First-principles data

Formula, Space group, Case, Theory, Result
hexagonal SnTi4SiC2, "P-6m2, hexagonal", tin-119 Mössbauer spectra, r²SCAN, isomer shift against CaSnO3 or SnO2 (Sn) 2.02 mm/s; quadrupole splitting (Sn) 2.41 mm/s; field gradient Vzz (Sn) -29.1 ×10²¹ V/m²; field gradient's asymmetry (Sn) 0.00
orthorhombic Ca-Pt-Sn compound CaPtSn, "Pnma, orthorhombic", tin-119 Mössbauer spectra, r²SCAN, isomer shift against CaSnO3 or SnO2 (Sn) 1.73 mm/s; quadrupole splitting (Sn) -0.89 mm/s; field gradient Vzz (Sn) 10.5 ×10²¹ V/m²; field gradient's asymmetry (Sn) 0.36
Pd7SnSi2, I4/mmm, 119Sn Mössbauer spectrum, r²SCAN, isomer shift against CaSnO3 or SnO2 (Sn) 1.58 mm/s; quadrupole splitting (Sn) 0.07 mm/s; field gradient Vzz (Sn) -0.86 ×10²¹ V/m²; field gradient's asymmetry (Sn) 0.00
rhombohedral Sc-Ru-Pt-Sn compound Sc4Ru2PtSn, "R-3m, rhombohedral", tin-119 Mössbauer spectra, r²SCAN, isomer shift against CaSnO3 or SnO2 (Sn) 1.75 mm/s; quadrupole splitting (Sn) -0.02 mm/s; field gradient Vzz (Sn) 0.184 ×10²¹ V/m²; field gradient's asymmetry (Sn) 0.00
tetragonal lanthanum rhodium tin phosphide LaRh2SnP, "P4/nmm, tetragonal", tin-119 Mössbauer spectra, r²SCAN, isomer shift against CaSnO3 or SnO2 (Sn) 1.72 mm/s; quadrupole splitting (Sn) 0.18 mm/s; field gradient Vzz (Sn) -2.17 ×10²¹ V/m²; field gradient's asymmetry (Sn) 0.00
tetragonal nickel aluminum tin arsenide Ni7AlSn2As2, "I4/mmm, tetragonal", tin-119 Mössbauer spectra, r²SCAN, isomer shift against CaSnO3 or SnO2 (Sn) 2.08 mm/s; quadrupole splitting (Sn) -0.53 mm/s; field gradient Vzz (Sn) 6.40 ×10²¹ V/m²; field gradient's asymmetry (Sn) 0.00
rhombohedral Ca-Au-Zn-Sn compound CaAu4Zn2Sn, "R-3m, rhombohedral", tin-119 Mössbauer spectra, r²SCAN, isomer shift against CaSnO3 or SnO2 (Sn) 2.36 mm/s; quadrupole splitting (Sn) -0.21 mm/s; field gradient Vzz (Sn) 2.59 ×10²¹ V/m²; field gradient's asymmetry (Sn) 0.00
monoclinic lithium zinc tin oxide Li2ZnSnO4, "Pc, monoclinic", tin-119 Mössbauer spectra, r²SCAN, isomer shift against CaSnO3 or SnO2 (Sn) 0.58 mm/s; quadrupole splitting (Sn) 0.26 mm/s; field gradient Vzz (Sn) -2.90 ×10²¹ V/m²; field gradient's asymmetry (Sn) 0.73
Sn2Ge4Te7, R-3m, 119Sn Mössbauer spectrum, r²SCAN+rVV10, isomer shift against CaSnO3 or SnO2 (Sn) 2.88 mm/s
trigonal rubidium sodium tin fluoride RbNaSnF6, "P-31c, trigonal", tin-119 Mössbauer spectra, r²SCAN, isomer shift against CaSnO3 or SnO2 (Sn) -0.26 mm/s; quadrupole splitting (Sn) -0.14 mm/s; field gradient Vzz (Sn) 1.66 ×10²¹ V/m²; field gradient's asymmetry (Sn) 0.00
RbLiSnS2, C2/m, 119Sn Mössbauer spectrum, r²SCAN+rVV10, isomer shift against CaSnO3 or SnO2 (Sn) 2.76 mm/s; quadrupole splitting (Sn) 1.53 mm/s; field gradient Vzz (Sn) -18.2 ×10²¹ V/m²; field gradient's asymmetry (Sn) 0.26
tetragonal Y-Ni-Sn compound Y2Ni2Sn, "P4/mbm, tetragonal", tin-119 Mössbauer spectra, r²SCAN, isomer shift against CaSnO3 or SnO2 (Sn) 1.74 mm/s; quadrupole splitting (Sn) -0.80 mm/s; field gradient Vzz (Sn) 9.66 ×10²¹ V/m²; field gradient's asymmetry (Sn) 0.00
tetragonal Sr-Mg-Sn compound SrMg2Sn, "P4/nmm, tetragonal", tin-119 Mössbauer spectra, r²SCAN, isomer shift against CaSnO3 or SnO2 (Sn) 1.81 mm/s; quadrupole splitting (Sn) -0.85 mm/s; field gradient Vzz (Sn) 10.2 ×10²¹ V/m²; field gradient's asymmetry (Sn) 0.00
antiperovskite SnY3C, -, tin-119 Mössbauer spectra, r²SCAN, isomer shift against CaSnO3 or SnO2 (Sn) 1.63 mm/s; quadrupole splitting (Sn) 0.00 mm/s
monoclinic lead cadmium tin chloride Pb2CdSnCl8, "P2/m, monoclinic", tin-119 Mössbauer spectra, r²SCAN+rVV10, isomer shift against CaSnO3 or SnO2 (Sn) 4.37 mm/s; quadrupole splitting (Sn) -0.32 mm/s; field gradient Vzz (Sn) 3.87 ×10²¹ V/m²; field gradient's asymmetry (Sn) 0.28
Ca2TiSn2O8, C2/m, 119Sn Mössbauer spectrum, r²SCAN, isomer shift against CaSnO3 or SnO2 (Sn) 0.20 mm/s; quadrupole splitting (Sn) -0.57 mm/s; field gradient Vzz (Sn) 6.83 ×10²¹ V/m²; field gradient's asymmetry (Sn) 0.04
MgSnMoO6, P42nm, 119Sn Mössbauer spectrum, r²SCAN, isomer shift against CaSnO3 or SnO2 (Sn) 0.06 mm/s; quadrupole splitting (Sn) 0.25 mm/s; field gradient Vzz (Sn) -2.91 ×10²¹ V/m²; field gradient's asymmetry (Sn) 0.42
orthorhombic magnesium nickel tin oxide MgNiSnO4, "Imma, orthorhombic", tin-119 Mössbauer spectra, r²SCAN, isomer shift against CaSnO3 or SnO2 (Sn) 0.26 mm/s; quadrupole splitting (Sn) 0.92 mm/s; field gradient Vzz (Sn) -10.4 ×10²¹ V/m²; field gradient's asymmetry (Sn) 0.59
cubic Mg-Ir-Pd-Sn compound MgIrPdSn, "F-43m, cubic", tin-119 Mössbauer spectra, r²SCAN, isomer shift against CaSnO3 or SnO2 (Sn) 1.20 mm/s; quadrupole splitting (Sn) 0.00 mm/s
monoclinic Ba-Rh-Sn compound BaRhSn, "P2_1/c, monoclinic", tin-119 Mössbauer spectra, r²SCAN, isomer shift against CaSnO3 or SnO2 (Sn) 1.91 mm/s; quadrupole splitting (Sn) -1.90 mm/s; field gradient Vzz (Sn) 21.1 ×10²¹ V/m²; field gradient's asymmetry (Sn) 0.75
monoclinic Mg-Pd-Sn compound MgPd3Sn, "C2/c, monoclinic", tin-119 Mössbauer spectra, r²SCAN, isomer shift against CaSnO3 or SnO2 (Sn) 1.40 mm/s; quadrupole splitting (Sn) -0.22 mm/s; field gradient Vzz (Sn) 2.60 ×10²¹ V/m²; field gradient's asymmetry (Sn) 0.29
monoclinic La-Ru-Sn compound La6Ru2Sn, "C2/m, monoclinic", tin-119 Mössbauer spectra, r²SCAN, isomer shift against CaSnO3 or SnO2 (Sn) 1.94 mm/s; quadrupole splitting (Sn) 0.40 mm/s; field gradient Vzz (Sn) -4.63 ×10²¹ V/m²; field gradient's asymmetry (Sn) 0.49
tetragonal Sn2CuPdMg2Li2, "P-4m2, tetragonal", tin-119 Mössbauer spectra, r²SCAN, isomer shift against CaSnO3 or SnO2 (Sn) 1.62 mm/s; quadrupole splitting (Sn) -0.18 mm/s; field gradient Vzz (Sn) 2.00 ×10²¹ V/m²; field gradient's asymmetry (Sn) 0.62
tetragonal Tm-Ni-Sn compound Tm2Ni2Sn, "P4/mbm, tetragonal", tin-119 Mössbauer spectra, r²SCAN, isomer shift against CaSnO3 or SnO2 (Sn) 1.70 mm/s; quadrupole splitting (Sn) -0.88 mm/s; field gradient Vzz (Sn) 10.6 ×10²¹ V/m²; field gradient's asymmetry (Sn) 0.00
tetragonal Ni-Cu-Sn compound NiCuSn4, "P4/mmm, tetragonal", tin-119 Mössbauer spectra, r²SCAN, isomer shift against CaSnO3 or SnO2 (Sn) 2.21 mm/s; quadrupole splitting (Sn) 0.35 mm/s; field gradient Vzz (Sn) 3.64 ×10²¹ V/m²; field gradient's asymmetry (Sn) 0.98
monoclinic Au-In-Sn compound Au3InSn, "P2_1/m, monoclinic", tin-119 Mössbauer spectra, r²SCAN, isomer shift against CaSnO3 or SnO2 (Sn) 2.59 mm/s; quadrupole splitting (Sn) 1.16 mm/s; field gradient Vzz (Sn) 12.2 ×10²¹ V/m²; field gradient's asymmetry (Sn) 0.98
monoclinic Ca-Ag-Sn compound Ca2Ag2Sn, "C2/c, monoclinic", tin-119 Mössbauer spectra, r²SCAN, isomer shift against CaSnO3 or SnO2 (Sn) 1.78 mm/s; quadrupole splitting (Sn) 0.19 mm/s; field gradient Vzz (Sn) -2.22 ×10²¹ V/m²; field gradient's asymmetry (Sn) 0.20
FeSn3Te, Pm-3m, 119Sn Mössbauer spectrum, r²SCAN+rVV10, isomer shift against CaSnO3 or SnO2 (Sn) 2.70 mm/s; quadrupole splitting (Sn) 4.72 mm/s; field gradient Vzz (Sn) -57.0 ×10²¹ V/m²; field gradient's asymmetry (Sn) 0.00
rhombohedral Sr-Sc-Sn compound Sr3ScSn6, "R-3c, rhombohedral", tin-119 Mössbauer spectra, r²SCAN, isomer shift against CaSnO3 or SnO2 (Sn) 2.09 mm/s; quadrupole splitting (Sn) -0.91 mm/s; field gradient Vzz (Sn) 10.6 ×10²¹ V/m²; field gradient's asymmetry (Sn) 0.48
orthorhombic yttrium tin silicide YSnSi, "Cmcm, orthorhombic", tin-119 Mössbauer spectra, r²SCAN, isomer shift against CaSnO3 or SnO2 (Sn) 2.08 mm/s; quadrupole splitting (Sn) 1.49 mm/s; field gradient Vzz (Sn) -17.8 ×10²¹ V/m²; field gradient's asymmetry (Sn) 0.27
tetragonal Ag-Al-Sn compound Ag12Al3Sn, "P4/mmm, tetragonal", tin-119 Mössbauer spectra, r²SCAN, isomer shift against CaSnO3 or SnO2 (Sn) 2.11 mm/s
tetragonal Sc-Sn-Bi compound Sc5SnBi4, "I4/m, tetragonal", tin-119 Mössbauer spectra, r²SCAN+rVV10, isomer shift against CaSnO3 or SnO2 (Sn) 1.95 mm/s; quadrupole splitting (Sn) -0.16 mm/s; field gradient Vzz (Sn) 1.91 ×10²¹ V/m²; field gradient's asymmetry (Sn) 0.00